Simulation summary

ωB97M-V//ωB97X-D3(BJ) run on reactant complex of the gas-phase addition WO2Cl2 + SiH3N(CH3)2 → WO(N(CH3)2)(SiH3O)Cl2, spin multiplicity 1 (remark: not checked against measurements) finished: H(298 K) − ΣH(free reactants, 298 K) = -75.8 kJ/mol
ωB97M-V//ωB97X-D3(BJ) run on post-reaction complex of the gas-phase ligand exchange RhCl₃ + Al(N(CH₃)₂)3 → Rh(N(CH₃)₂)Cl₂ + Al(N(CH₃)₂)2Cl, spin multiplicity 1 (remark: not checked against measurements; a ground state's spin is unsure) finished: H(298 K) − ΣH(free reactants, 298 K) = -353.5 kJ/mol
PW6B95-D3(BJ)//ωB97X-D3(BJ) run on Ta(CH₃O)₅···HCl precursor complex on the gas-phase protolysis pathway to Ta(CH₃O)₄Cl + CH₃OH, spin multiplicity 1 (remark: not checked against measurements) finished: H(298 K) − ΣH(free reactants, 298 K) = -27.3 kJ/mol
PBE0-D3(BJ)//ωB97X-D3(BJ) run on intermediate local minimum on the potential energy surface of the gas-phase protolysis Ta(NH₂)I₄ + NH₃ → Ta(NH₂)₂I₃ + HI, multiplicity = 1, with the newly formed Ta-N bond, the pre-existing H-N bond and no other reacting bond (remark: not checked against measurements) finished: H(298 K) − ΣH(free reactants, 298 K) = -11.9 kJ/mol